Simulation summary

Crystal, Space group, System, Method, Result
lithium potassium silver oxide LiK2AgO2, "I4/mmm, #139", -, DFT-PBEsol, V/N 19 Å3/atom
strontium cadmium oxide Sr2CdO3, "P-3m1, #164", -, PET-OMAD-S (machine-learned potential), Voigt–Reuss–Hill shear modulus 46.56 GPa; Hill Young's modulus EH 122.1 GPa; C11 176.1 GPa; C12 87.39 GPa; C13 68.14 GPa; C33 173.0 GPa
lithium molybdenum bromide Li2MoBr6, "R-3, #148", -, PBEsol+SOC, net magnetic moment μ 0.2 μB per atom
Nb2Ta2AsN3, "Pmm2, #25", (001)-plane biaxial strain: -0.8%, DFT-r2SCAN, strain energy per atom 3.034 meV per atom; direction-averaged in-plane stress σip (positive for tension) -4.885 GPa